First-principles data

With PBE, we obtain for a neutral Ge vacancy in SiGe (P3m1) (36-atom cell, Si-rich) (remark: doubtful) a formation enthalpy of 3.18 eV.

Calculations on the (100) surface of AlSc4N5 (I4/m) (3.5 Å film) with r2SCAN yield a calculated bandgap of 1.80 eV.